DFT results

hexagonal CaRu3B2 (P6/mmm), same cell size and shape as CaCo3B2
functional: r2SCAN
ρλ figure of merit for c-axis transport: 4.099 10⁻¹⁶ Ω m²